formula	symmetry	case	theory	remark	result
silver tetracyanoborate	P-43m, No. 215	substitutional chlorine on the carbon site, site fraction 1/12	LDA	-	net spin magnetic moment per cell 1 Bohr magnetons; largest single-site spin moment (m_max) 0.314 Bohr magnetons
Cd2SnO4	Pbam	Co substituting for Sn, 1 in 4	GAM	-	net spin magnetic moment per cell 0.999 Bohr magnetons; largest single-site spin moment (m_max) 0.851 Bohr magnetons
La2ScAlO6	R3	neutral Al interstitial, 30-atom cell	PBEsol	doubtful	net spin magnetic moment per cell 0.279 Bohr magnetons; largest single-site spin moment (m_max) 0.067 Bohr magnetons
ordered Ga0.5Al0.5P	P3m1, No. 156	neutral aluminum monovacancy, 36-atom simulation cell	PBE0	-	net spin magnetic moment per cell 3 Bohr magnetons; largest single-site spin moment (m_max) 0.299 Bohr magnetons
ordered Ba0.5Sr0.5Te	R3m, No. 160	substitutional antimony on the tellurium site (site 2 of 2), site fraction 1/14	r²SCAN	-	net spin magnetic moment per cell 1 Bohr magnetons
Cd5ZnS6	Pm, No. 6	neutral cadmium monovacancy (site 2 of 5), 24-atom simulation cell	LDA	doubtful	net spin magnetic moment per cell 0.335 Bohr magnetons; largest single-site spin moment (m_max) 0.120 Bohr magnetons
Mg3Cd3S2Se4	P3m1	Al substituting for Cd (next to 3 S and 1 Se), 1 in 12	r²SCAN	doubtful: the moment doesn't fit the electron count, so bands are partly filled on this k-mesh	net spin magnetic moment per cell 0.778 Bohr magnetons; largest single-site spin moment (m_max) 0.045 Bohr magnetons
hexagonal beta-CuCNS	-	substitutional calcium on the copper site, site fraction 1/8	PBEsol	doubtful	net spin magnetic moment per cell 0.139 Bohr magnetons; largest single-site spin moment (m_max) 0.004 Bohr magnetons
Rb2CrH5	P4/mmm, No. 123	neutral chromium monovacancy, 32-atom simulation cell	PBEsol+SOC	not the ground state	net spin magnetic moment per cell 9.998 Bohr magnetons; largest single-site spin moment (m_max) 3.359 Bohr magnetons; maximum absolute local orbital moment 0.026 Bohr magnetons
K2AgCuTe2	P-6m2	Pb substituting for Ag, 1 in 4	Hartree-Fock	doubtful: a missing or small moment may come from starting with too little spin, or none	net spin magnetic moment per cell 0.000 Bohr magnetons; largest single-site spin moment (m_max) 0.000 Bohr magnetons
half-Heusler TiRhSb	-	substitutional scandium on the titanium site, site fraction 1/8	r²SCAN	doubtful	net spin magnetic moment per cell 0.409 Bohr magnetons; largest single-site spin moment (m_max) 0.063 Bohr magnetons
scheelite-type zirconium(IV) silicate	-	substitutional antimony on the silicon site, site fraction 1/8	r²SCAN	-	net spin magnetic moment per cell 1 Bohr magnetons; largest single-site spin moment (m_max) 0.180 Bohr magnetons
Cs2CdNiF6	Fm-3m, No. 225	neutral fluorine self-interstitial, 30-atom simulation cell	PBEsol	not the ground state	net spin magnetic moment per cell 7 Bohr magnetons; largest single-site spin moment (m_max) 1.802 Bohr magnetons
scheelite-type calcium molybdenum oxide	-	substitutional iridium on the calcium site, site fraction 1/8	PBEsol	-	net spin magnetic moment per cell 3 Bohr magnetons; largest single-site spin moment (m_max) 1.939 Bohr magnetons
6H-zinc(II) sulfide	-	substitutional germanium on the sulfur site (site 1 of 3), site fraction 1/24	PBEsol	doubtful: the moment doesn't fit the electron count, so bands are partly filled on this k-mesh	net spin magnetic moment per cell 0.625 Bohr magnetons; largest single-site spin moment (m_max) 0.140 Bohr magnetons
Cs2NbSBr5	I4mm, No. 107	neutral bromine-on-sulfur antisite defect, 36-atom simulation cell	r²SCAN+D3(BJ)-ATM	-	net spin magnetic moment per cell 1 Bohr magnetons; largest single-site spin moment (m_max) 0.743 Bohr magnetons